Calculated properties

According to rev-vdW-DF2, interstitially dissolved F in the subsurface region of Al3Sc(111) terminated by Al and Sc (1.1 F atoms/nm², lowest-energy site within 2.15 Å below the surface) has a lowest of the three vibrational frequencies of F (host atoms fixed) of 138 cm-1, a frequency ν of the second stiffest of the three localized F modes with the host held fixed of 209 cm-1 and a wavenumber ν̃ of the highest of three localised fluorine vibrations in a static lattice of 267 cm-1.